First-principles data

PtAgTeO6 (#15) / HSE06 / calculated smallest direct gap: 1.37 eV
MoVKO6 (#62) / HSE06 / calculated smallest direct gap: 4.55 eV / density: 3.57 g cm⁻³ / formation energy with respect to competing phases: 21 meV/atom
Ho2TeS2 (#71) / HSE06 (remark: 4f levels left out) / calculated smallest direct gap: 2.91 eV / calculated SOC-corrected band gap: 2.41 eV
Ti2Sc2O7 (#227) / HSE06 / calculated smallest direct gap: 4.00 eV
PtGeS (#29) / HSE06 / calculated smallest direct gap: 1.96 eV / calculated SOC-corrected band gap: 1.40 eV
TiCa4N4 (#2) / HSE06 / calculated smallest direct gap: 2.66 eV
YKSiS4 (#4) / HSE06 / calculated smallest direct gap: 3.91 eV
CuSr2O2Br (#166) / HSE06 / calculated smallest direct gap: 4.23 eV / calculated SOC-corrected band gap: 4.14 eV